| Crystal | Case | Method | Remark | Si 2p binding energy shift with respect to the pristine bulk [eV] | Si 2p BE shift due to initial-state effects, relative to the perfect lattice [eV] | Final-state contribution to the Si 2p core-level shift relative to the perfect crystal [eV] |
|---|---|---|---|---|---|---|
| low quartz (silica) | C incorporated on the Si sublattice complexed with N incorporated on the O sublattice, charge -1, atom: Si with 1 N at 1.63 Å and 3 O at 1.65 to 1.66 Å, 1.6 Å from the defect | r²SCAN ΔSCF | such values missed their lab check; the frozen core may make Si's shifts 10 to 20% too large | -1.96 | -1.69 | -0.27 |